GaSb (F-43m) with C on 3.12% of the Sb sites (5.5×10²⁰ cm⁻³), periodic array of neutral dopants, at the undoped r2SCAN+rVV10 lattice, no spin-orbit coupling
functional: TASK on r2SCAN geometries
remark: the same calculation in HSE06 missed its lab check
theoretical change in the band gap (undoped host with as many holes in jellium): 0.001 eV
rise of the absorption edge (undoped host with as many holes in jellium): 0.505 eV
optical effective mass (undoped host with as many holes in jellium): 0.307 m_e
unscreened plasma energy (undoped host with as many holes in jellium): 1.57 eV

γ-InSe (R3m) with Si on 2% of the In sites (3.4×10²⁰ cm⁻³), bulk layered crystal, periodic array of neutral dopants, site beside 3 Se and 1 In (in its layer's lower half, along z), at the undoped r2SCAN+rVV10 lattice, site symmetry 3m, no spin-orbit coupling
functional: LAK on r2SCAN+rVV10 geometries
remark: the same calculation in HSE06 missed its lab check; another form is close in energy, and other methods may prefer it
theoretical change in the band gap (undoped host with as many electrons in jellium): 0.000 eV

heavily doped ZnSe (F-43m) with 3.12% substitution of Zn by Na ([Na] = 6.9×10²⁰ cm⁻³), periodically doped with neutral impurities, r2SCAN cell parameters from before doping, excluding SOC
functional: LAK on r2SCAN geometries
remark: the same calculation in HSE06 missed its lab check
theoretical change in the band gap (undoped host with as many holes in jellium): 0.013 eV
rise of the absorption edge (undoped host with as many holes in jellium): 0.282 eV
optical effective mass (undoped host with as many holes in jellium): 0.721 m_e
unscreened plasma energy (undoped host with as many holes in jellium): 1.15 eV

ZnTe (F-43m) with N on 3.12% of the Te sites (5.6×10²⁰ cm⁻³), periodic array of neutral dopants, at the undoped r2SCAN+rVV10 lattice, no spin-orbit coupling
functional: TASK on r2SCAN geometries
remark: the same calculation in HSE06 missed its lab check
theoretical change in the band gap (undoped host with as many holes in jellium): 0.012 eV
rise of the absorption edge (undoped host with as many holes in jellium): 0.293 eV
optical effective mass (undoped host with as many holes in jellium): 0.520 m_e
unscreened plasma energy (undoped host with as many holes in jellium): 1.21 eV

bulk ZnO (P63mc) in which thallium occupies 6.25% of the zinc positions (impurity density 2.6×10²¹ cm⁻³), periodically doped with neutral impurities, r2SCAN cell parameters from before doping, excluding SOC
functional: LAK on r2SCAN geometries
remark: the same calculation in HSE06 missed its lab check
theoretical change in the band gap (undoped host with as many electrons in jellium): -0.026 eV
rise of the absorption edge (undoped host with as many electrons in jellium): 1.948 eV
optical effective mass (undoped host with as many electrons in jellium): 0.579 m_e
unscreened plasma energy (undoped host with as many electrons in jellium): 2.51 eV

Sb_Zn-doped MgZnO2 (Pmc21) at 6.25% site fraction, 1.3×10²¹ Sb/cm³, ordered alloy, periodic neutral dopants, undoped r2SCAN lattice parameters, site sym. m, w/o SOC
functional: LAK on r2SCAN geometries
remark: the same calculation in HSE06 missed its lab check; another form is close in energy, and other methods may prefer it
theoretical change in the band gap (undoped host with as many electrons in jellium): -0.011 eV
rise of the absorption edge (undoped host with as many electrons in jellium): 1.085 eV
optical effective mass (undoped host with as many electrons in jellium): 0.504 m_e
unscreened plasma energy (undoped host with as many electrons in jellium): 1.90 eV

MgZnO2 (Pmc21) with Ga on 6.25% of the Mg sites (1.3×10²¹ cm⁻³), ordered alloy, periodic array of neutral dopants, at the undoped r2SCAN lattice, no spin-orbit coupling
functional: r2SCAN
remark: the same calculation in HSE06 missed its lab check
theoretical change in the band gap (undoped host with as many electrons in jellium): -0.030 eV
rise of the absorption edge (undoped host with as many electrons in jellium): 1.085 eV
optical effective mass (undoped host with as many electrons in jellium): 0.505 m_e
unscreened plasma energy (undoped host with as many electrons in jellium): 1.90 eV

heavily doped CdTe (F-43m) with 1.56% substitution of Te by N ([N] = 2.3×10²⁰ cm⁻³), ordered doping with neutral centers, lattice parameters constrained to undoped r2SCAN+rVV10 values, excluding spin-orbit coupling
functional: r2SCAN
remark: the same calculation in HSE06 missed its lab check
theoretical change in the band gap (undoped host with as many holes in jellium): 0.007 eV
rise of the absorption edge (undoped host with as many holes in jellium): 0.168 eV
optical effective mass (undoped host with as many holes in jellium): 0.601 m_e
unscreened plasma energy (undoped host with as many holes in jellium): 0.720 eV

Nb_Zn-doped MgZnO2 (Pmc21) at 6.25% site fraction, 1.3×10²¹ Nb/cm³, neutral dopants arranged periodically in an ordered alloy, fixed undoped r2SCAN cell, without spin-orbit interaction
functional: r2SCAN
remark: the same calculation in HSE06 missed its lab check
theoretical change in the band gap (undoped host with as many electrons in jellium): -0.030 eV
rise of the absorption edge (undoped host with as many electrons in jellium): 1.085 eV
optical effective mass (undoped host with as many electrons in jellium): 0.505 m_e
unscreened plasma energy (undoped host with as many electrons in jellium): 1.90 eV

heavily doped Si (Fd-3m) with Zn substituting for 1.56% of the host atoms (7.7×10²⁰ cm⁻³), periodically doped with neutral impurities, r2SCAN cell parameters from before doping, excluding SOC
functional: r2SCAN
remark: the same calculation in HSE06 missed its lab check
theoretical change in the band gap (undoped host with as many holes in jellium): 0.032 eV
optical effective mass (undoped host with as many holes in jellium): 0.395 m_e
unscreened plasma energy (undoped host with as many holes in jellium): 2.32 eV

germanium-doped In2O3 (Ia-3) containing 4.8×10²⁰ cm⁻³ of substitutional Ge_In (1.56% of that sublattice), ordered array of neutral impurities, 6 nearest-neighbor O, pure host's r2SCAN lattice, local symmetry -3, spin-orbit coupling neglected
functional: r2SCAN
remark: the same calculation in HSE06 missed its lab check; another form is close in energy, and other methods may prefer it
theoretical change in the band gap (undoped host with as many electrons in jellium): -0.009 eV
rise of the absorption edge (undoped host with as many electrons in jellium): 0.846 eV
optical effective mass (undoped host with as many electrons in jellium): 0.329 m_e
unscreened plasma energy (undoped host with as many electrons in jellium): 1.41 eV

GaAlAs2 (P-4m2) with Zn on 3.12% of the Al sites (3.4×10²⁰ cm⁻³), ordered alloy, periodic array of neutral dopants, at the undoped r2SCAN lattice, no spin-orbit coupling
functional: r2SCAN
remark: the same calculation in HSE06 missed its lab check
theoretical change in the band gap (undoped host with as many holes in jellium): 0.007 eV
rise of the absorption edge (undoped host with as many holes in jellium): 0.173 eV
optical effective mass (undoped host with as many holes in jellium): 0.469 m_e
unscreened plasma energy (undoped host with as many holes in jellium): 1.00 eV

silicon-doped α-Ga2O3 (R-3c), 6.25% Ga-site substitution, 2.6×10²¹ cm⁻³, periodically doped with neutral impurities, r2SCAN cell parameters from before doping, excluding SOC
functional: LAK on r2SCAN geometries
remark: the same calculation in HSE06 missed its lab check
theoretical change in the band gap (undoped host with as many electrons in jellium): -0.030 eV
optical effective mass (undoped host with as many electrons in jellium): 0.532 m_e
unscreened plasma energy (undoped host with as many electrons in jellium): 2.59 eV

hydrogen-doped c-SrTiO3 (Pm-3m) (H on 4.17% of O sites, 2.1×10²¹ H atoms per cm³), periodically doped with neutral impurities, r2SCAN cell parameters from before doping, excluding SOC
functional: TASK on r2SCAN geometries
remark: the same calculation in HSE06 missed its lab check
theoretical change in the band gap (undoped host with as many electrons in jellium): 0.203 eV
optical effective mass (undoped host with as many electrons in jellium): 0.807 m_e
unscreened plasma energy (undoped host with as many electrons in jellium): 1.89 eV

S-doped BP (F-43m, 6.25% of P sites substituted, 2.7×10²¹ cm⁻³), periodically doped with neutral impurities, r2SCAN cell parameters from before doping, excluding SOC
functional: r2SCAN
remark: the same calculation in HSE06 missed its lab check
theoretical change in the band gap (undoped host with as many electrons in jellium): -0.020 eV
optical effective mass (undoped host with as many electrons in jellium): 0.443 m_e
unscreened plasma energy (undoped host with as many electrons in jellium): 2.89 eV

α-Ga2O3 (R-3c) with H on 1.04% of the O sites (6.5×10²⁰ cm⁻³), periodic array of neutral dopants, at the undoped r2SCAN lattice, no spin-orbit coupling
functional: LAK on r2SCAN geometries
remark: the same calculation in HSE06 missed its lab check
theoretical change in the band gap (undoped host with as many electrons in jellium): -0.006 eV
optical effective mass (undoped host with as many electrons in jellium): 0.376 m_e
unscreened plasma energy (undoped host with as many electrons in jellium): 1.54 eV

AlP (F-43m) with Si on 1.56% of the Al sites (3.8×10²⁰ cm⁻³), periodic array of neutral dopants, at the undoped r2SCAN lattice, no spin-orbit coupling
functional: TASK on r2SCAN geometries
remark: the same calculation in HSE06 missed its lab check
theoretical change in the band gap (undoped host with as many electrons in jellium): -0.026 eV
optical effective mass (undoped host with as many electrons in jellium): 0.371 m_e
unscreened plasma energy (undoped host with as many electrons in jellium): 1.19 eV

silicon-doped c-BN (F-43m) (Si on 6.25% of B sites, 5.3×10²¹ Si atoms per cm³), periodically doped with neutral impurities, r2SCAN cell parameters from before doping, excluding SOC
functional: r2SCAN
remark: the same calculation in HSE06 missed its lab check
theoretical change in the band gap (undoped host with as many electrons in jellium): -0.047 eV
optical effective mass (undoped host with as many electrons in jellium): 0.478 m_e
unscreened plasma energy (undoped host with as many electrons in jellium): 3.91 eV

γ-InSe (R3m) with Cd on 6.25% of the In sites (1.1×10²¹ cm⁻³), bulk layered crystal, periodic array of neutral dopants, site beside 3 Se and 1 In (in its layer's lower half, along z), at the undoped r2SCAN+rVV10 lattice, site symmetry 3m, no spin-orbit coupling
functional: LAK on r2SCAN+rVV10 geometries
remark: the same calculation in HSE06 missed its lab check; another form is close in energy, and other methods may prefer it
theoretical change in the band gap (undoped host with as many holes in jellium): 0.022 eV
rise of the absorption edge (undoped host with as many holes in jellium): 0.899 eV
optical effective mass (undoped host with as many holes in jellium): 0.680 m_e
unscreened plasma energy (undoped host with as many holes in jellium): 1.47 eV

heavily doped BAs (F-43m) with 1.56% substitution of B by Si ([Si] = 5.7×10²⁰ cm⁻³), periodically doped with neutral impurities, r2SCAN cell parameters from before doping, excluding SOC
functional: LAK on r2SCAN geometries
remark: the same calculation in HSE06 missed its lab check
theoretical change in the band gap (undoped host with as many electrons in jellium): -0.004 eV
optical effective mass (undoped host with as many electrons in jellium): 0.335 m_e
unscreened plasma energy (undoped host with as many electrons in jellium): 1.53 eV

P-doped ZnTe (F-43m, 6.25% of Te sites substituted, 1.1×10²¹ cm⁻³), ordered doping with neutral centers, lattice parameters constrained to undoped r2SCAN+rVV10 values, excluding spin-orbit coupling
functional: TASK on r2SCAN geometries
remark: the same calculation in HSE06 missed its lab check
theoretical change in the band gap (undoped host with as many holes in jellium): 0.024 eV
rise of the absorption edge (undoped host with as many holes in jellium): 0.474 eV
optical effective mass (undoped host with as many holes in jellium): 0.542 m_e
unscreened plasma energy (undoped host with as many holes in jellium): 1.68 eV

heavily doped AlAs (F-43m) with 3.12% substitution of As by Te ([Te] = 6.8×10²⁰ cm⁻³), periodically doped with neutral impurities, r2SCAN cell parameters from before doping, excluding SOC
functional: LAK on r2SCAN geometries
remark: the same calculation in HSE06 missed its lab check
theoretical change in the band gap (undoped host with as many electrons in jellium): -0.002 eV
optical effective mass (undoped host with as many electrons in jellium): 0.433 m_e
unscreened plasma energy (undoped host with as many electrons in jellium): 1.48 eV

selenium-doped In2O3 (Ia-3) containing 9.5×10²⁰ cm⁻³ of substitutional Se_In (3.12% of that sublattice), ordered array of neutral impurities, 6 nearest-neighbor O, pure host's r2SCAN lattice, local symmetry 1, spin-orbit coupling neglected
functional: LAK on r2SCAN geometries
remark: the same calculation in HSE06 missed its lab check; another form is close in energy, and other methods may prefer it
theoretical change in the band gap (undoped host with as many electrons in jellium): -0.006 eV
rise of the absorption edge (undoped host with as many electrons in jellium): 1.180 eV
optical effective mass (undoped host with as many electrons in jellium): 0.392 m_e
unscreened plasma energy (undoped host with as many electrons in jellium): 1.83 eV

Si3Ge (P-4m2) with Ga on 0.694% of the Si sites (2.5×10²⁰ cm⁻³), ordered alloy, periodic array of neutral dopants, site beside 2 Si and 2 Ge, at the undoped r2SCAN lattice, site symmetry mm2, no spin-orbit coupling
functional: r2SCAN
remark: the same calculation in HSE06 missed its lab check; another form is close in energy, and other methods may prefer it
theoretical change in the band gap (undoped host with as many holes in jellium): 0.005 eV
optical effective mass (undoped host with as many holes in jellium): 0.317 m_e
unscreened plasma energy (undoped host with as many holes in jellium): 1.04 eV

heavily doped BP (F-43m) with 1.56% substitution of P by S ([S] = 6.7×10²⁰ cm⁻³), periodically doped with neutral impurities, r2SCAN cell parameters from before doping, excluding SOC
functional: r2SCAN
remark: the same calculation in HSE06 missed its lab check
theoretical change in the band gap (undoped host with as many electrons in jellium): -0.005 eV
optical effective mass (undoped host with as many electrons in jellium): 0.376 m_e
unscreened plasma energy (undoped host with as many electrons in jellium): 1.57 eV

Si3Ge (space group P-4m2) in which Sb replaces 1.56% of the Ge atoms (1.9×10²⁰ cm⁻³), neutral dopants arranged periodically in an ordered alloy, fixed undoped r2SCAN cell, without spin-orbit interaction
functional: TASK on r2SCAN geometries
remark: the same calculation in HSE06 missed its lab check
theoretical change in the band gap (undoped host with as many electrons in jellium): -0.008 eV

Se-doped GaSb (F-43m, 6.25% of Sb sites substituted, 1.1×10²¹ cm⁻³), ordered doping with neutral centers, lattice parameters constrained to undoped r2SCAN+rVV10 values, excluding spin-orbit coupling
functional: HSE06 on r2SCAN geometries
remark: this method missed its lab check
theoretical change in the band gap (undoped host with as many electrons in jellium): -0.010 eV

GaAlAs2 (P-4m2) at a substitutional Se doping level of 1.4×10²¹/cm³ (6.25% of As positions), neutral dopants arranged periodically in an ordered alloy, fixed undoped r2SCAN cell, without spin-orbit interaction
functional: TASK on r2SCAN geometries
remark: the same calculation in HSE06 missed its lab check
theoretical change in the band gap (undoped host with as many electrons in jellium): -0.034 eV

aluminum-doped c-ZnS (F-43m) (Al on 6.25% of Zn sites, 1.6×10²¹ Al atoms per cm³), periodically doped with neutral impurities, r2SCAN cell parameters from before doping, excluding SOC
functional: LAK on r2SCAN geometries
remark: the same calculation in HSE06 missed its lab check
theoretical change in the band gap (undoped host with as many electrons in jellium): 0.001 eV

diamond (Fd-3m) with Sb on 1.56% of the C sites (2.8×10²¹ cm⁻³), periodic array of neutral dopants, at the undoped r2SCAN lattice, no spin-orbit coupling
functional: TASK on r2SCAN geometries
remark: the same calculation in HSE06 missed its lab check
theoretical change in the band gap (undoped host with as many electrons in jellium): -0.019 eV
optical effective mass (undoped host with as many electrons in jellium): 0.403 m_e
unscreened plasma energy (undoped host with as many electrons in jellium): 3.08 eV

heavily doped GaSb (F-43m) with 3.12% substitution of Sb by S ([S] = 5.5×10²⁰ cm⁻³), ordered doping with neutral centers, lattice parameters constrained to undoped r2SCAN+rVV10 values, excluding spin-orbit coupling
functional: r2SCAN
remark: the same calculation in HSE06 missed its lab check
theoretical change in the band gap (undoped host with as many electrons in jellium): 0.000 eV

InAlP2 (space group P-4m2) in which Mg replaces 3.12% of the In atoms (3.4×10²⁰ cm⁻³), neutral dopants arranged periodically in an ordered alloy, fixed undoped r2SCAN cell, without spin-orbit interaction
functional: LAK on r2SCAN geometries
remark: the same calculation in HSE06 missed its lab check
theoretical change in the band gap (undoped host with as many holes in jellium): 0.012 eV
optical effective mass (undoped host with as many holes in jellium): 0.637 m_e
unscreened plasma energy (undoped host with as many holes in jellium): 0.858 eV